Simulation summary

crystal & space group & theory & result \\
\hline
Li3Au3HF5 & Cm & HSE06 & theoretical VBM–CBM gap 1.86 eV \\
cesium hydrosulfide & R3m, No. 160 & PBEsol & maximum phonon frequency at Γ (simulation cell) 2577 cm^-1 \\